First-principles data

| Compound | Space group | System | Functional | Remark | Result |
|---|---|---|---|---|---|
| diamond cubic silicon | - | interstitial Cu (Cu_i), charge 0, spin 1/2, about Td symmetry, nucleus: Si with 4 Si at 2.36 Å, 7.09 Å from the atom with the most spin, mean of 4 alike | DD-PBE0 on HSE06 geometries | probably depends on the cell's size; rough, as it's sensitive to the k-mesh; the isotropic part lacks core polarization | isotropic ²⁹Si hyperfine parameter A_iso -6.49 MHz; ²⁹Si dipolar hyperfine coupling T (A∥ = a_iso + 2T) -0.06 MHz |
| quartz (silica) | #154 | Li-Ga pair (Li_i–Ga_Si), charge +1, spin 1/2, about C1 symmetry, nucleus: O with 1 Si at 1.61 Å, 1 Ga at 1.81 Å and 1 Li at 1.94 Å, 3.02 Å from the atom with the most spin | DD-PBE0 on HSE06 geometries | HSE06, which gave the structure, may spread the hole too far | isotropic hyperfine parameter a for ¹⁷O -1.78 MHz; electron–nuclear dipolar coupling constant T for ¹⁷O (A∥ = A_iso + 2T) -2.71 MHz; nuclear quadrupole coupling constant of ¹⁷O -5.21 MHz; integrated spin magnetization in the atom's Voronoi volume 0.013 electrons |
| aqueous-phase conversion of [Cd(C2H7O7P2)(H2O)4]⁺ to [Cd(C2H6O7P2)(H2O)4] with release of H⁺ | - | ligand, in any protonation state: 1-hydroxyethane-1,1-diphosphonate | r2SCAN-D4/SMD//B3LYP-D4 with 12 explicit outer waters | the same calculation in ωB97M-V/SMD missed its lab check; the method's mean absolute error on like measurements is 2.6 log units | acid dissociation constant (pKa) at 25 °C -4.1 |
| Ta2N | P-3m1 | free-standing 3.92 nm thick (0001) film, 24 atomic layers, both faces Ta-terminated and cut 1.26 Å above the next N layer | PBEsol on rescaled r2SCAN geometries | - | density of states at the Fermi level 0.371 states/(eV atom) |
| wurtzite gallium nitride | - | vacancy-S pair (V_N–S_N), net magnetization 1 μB (q = +1), 0 μB (q = 0) | HSE06 + one-dimensional multiphonon theory | such values missed their lab check badly, and real capture can be far faster | electron-capture cross section of the +1 charge state at room temperature, direct multiphonon process 1.6e-14 cm²; electron-capture cross section of the +1 charge state at 150 K, direct multiphonon process 3.6e-14 cm²; electron-capture cross section of the +1 charge state at 450 K, direct multiphonon process 9.2e-15 cm²; electron capture coefficient Cn at room temperature by direct multiphonon capture, initial charge state +1 4.1e-07 cm³/s; local Arrhenius activation energy of the electron-capture cross-section σn at about 300 K, trap charge +1 before capture -0.03 eV |
| amorphous Ga-Zn oxide (Ga:Zn = 2:1) | - | O atom (bonded to 4 Ga; to 3 Ga without the defect; 3.50 Å from the defect) at an O vacancy holding one H (charge -1; as H on metal; the missing O was bonded to 3 Ga; nearest metals Ga at 1.6 Å, Ga at 1.7 Å, Ga at 2.2 Å, Zn at 3.3 Å and Ga at 3.5 Å) | r2SCAN | not checked against measurements; a learned potential made the glass; metals trap two of the electrons; without the cell's charged background, about 0.2 eV higher per unit of positive charge; with the core hole its sign may differ | ΔEB(O 1s, initial state) with respect to the pristine-film O average 0.28 eV; O 1s binding energy shift in the initial-state approximation, relative to the same atom without the defect -0.14 eV |
| reaction Si(CH3)3(NHSiF3) + HF → Si(CH3)3(NH2) + SiF4 in aqueous solution | - | 1 molar in pure water, molecules treated as undissociated, explicit solvent omitted | LC-ωPBE-D3(BJ)/SMD//B3LYP-D4 | checked against only a few measurements; the continuum hydrates HF too weakly | ΔG_rxn at 25 °C -22.7 kJ mol⁻¹ |
| surface reaction CO2* → CO* + O* on CoAl (110), Al/Co-terminated, carrying 6.6 CO per nm² beforehand | - | supercell area of 0.91 nm² | r2SCAN+rVV10//rev-vdW-DF2 | the same calculation in rev-vdW-DF2 missed its lab check on clean surfaces' barriers; the energy of spin polarization is rev-vdW-DF2's; the layer rearranges into a higher form than its reference, and a lower one may exist; the slab's lower magnetic state isn't used | Ea of the reverse step, with the products adsorbed apart as the reference 1.80 eV |
| tantalum trialuminide (TaAl3) | #139 | D0₂₂, shear (110)/[1-11], all other stress components relaxed | RPBE | past the first instability in r2SCAN | τ_true(γ = 21%) 12.6 GPa; τ_true(γ = 24.5%) 12.1 GPa |
| NbN | P-6m2 | Pd on N's site | r2SCAN | - | Bader charge on Pd -0.87 e; atomic magnetic moment of palladium 0 μB; relaxation volume ΔV_rel 15.4 Å^3; minimum Pd-Nb distance 2.40 Å; minimum Pd-N distance 2.93 Å |
| 4H-silicon carbide | - | Ga-C pair (Ga_Si–C_Si), 4H polytype, charge 0, spin 1/2, on the hexagonal site of Si and the quasi-cubic site of Si, about Cs symmetry, nucleus: C with 4 Si at 1.88 to 1.89 Å, 2.97 Å from the atom with the most spin, mean of 2 alike | r2SCAN on HSE06 geometries | - | integrated spin magnetization in the atom's Voronoi volume 0.057 electrons |
| a single Co adatom at a B step (with a triangular microfacet) of Au(111) | - | - | RPBE | the same calculation in r2SCAN+rVV10 missed its lab check on barriers | upper-terrace surface diffusion activation energy, hop mechanism 0.102 eV; diffusion barrier for hopping along the lower step edge 0.262 eV; downhill hopping barrier across the step, from the upper edge 0.407 eV; ΔEES for the hopping mechanism, ETS(descent) − ETS(terrace) 0.257 eV; interlayer diffusion barrier by the exchange (push-out) mechanism, from the upper step edge 0.058 eV; additional step-edge barrier for exchange descent, taken as descent saddle energy minus terrace saddle energy -0.092 eV |
| cubic gallium phosphide | - | O-N pair (O_P–N_P), charge -1, atom: O with 3 Ga at 1.93 to 2.02 Å, part of the defect | HSE06 ΔSCF on r2SCAN geometries | such values missed their lab check; one k-point can split like atoms by about 0.3 eV | O 1s binding energy minus that of oxygen substituting for phosphorus in charge state +1 -1.11 eV |
| β-gallium oxide | - | Ge-F pair (Ge_Ga–F_O), charge 0, on the O site with 3 Ga at 1.84 to 1.94 Å and the Ga site with 4 O at 1.84 to 1.87 Å, atom: F with 2 Ga at 1.84 to 1.93 Å and 1 O at 2.38 Å, part of the defect | HSE06 ΔSCF on r2SCAN geometries | such values missed their lab check, which had only other elements | F 1s binding energy minus that of fluorine substituting for oxygen in charge state +1 -1.35 eV |
| Pt_Si + H near the HfO2/SiO2/Si0.75Ge0.25(001) interface, Si0.75Ge0.25 pseudomorphically strained to Si | - | 3.1 Å from interface 1 into the Si0.75Ge0.25, whose upper (001) face abuts SiO2 | HSE06 | one site in one model; not checked against measurements | energy gained by binding H, relative to interstitial H 6.6 Å into Si0.75Ge0.25, for EF at the Si0.75Ge0.25 valence-band edge 1.02 eV; hydrogen binding energy (> 0 if bound) relative to the interstitial 6.6 Å within Si0.75Ge0.25, EF at mid-gap of Si0.75Ge0.25 1.72 eV; dissociation energy to interstitial H 6.6 Å inside the Si0.75Ge0.25, Fermi level at the bottom of the Si0.75Ge0.25 conduction band 1.42 eV |
| adatom of hydrogen on the (10-10)-oriented ruthenium surface | - | least strongly bound atom of the H adlayer (10.1 nm⁻², 7 per cell), lowest-energy site, other adatoms remaining on the surface | rev-vdW-DF2 | - | H height above the topmost atoms of the clean surface 0.87 Å; shortest H–Ru distance 1.89 Å; H–H separation to the closest hydrogen atom 2.13 Å; shortest distance from this hydrogen atom to another hydrogen atom of the layer 2.13 Å; H Bader charge -0.20 e |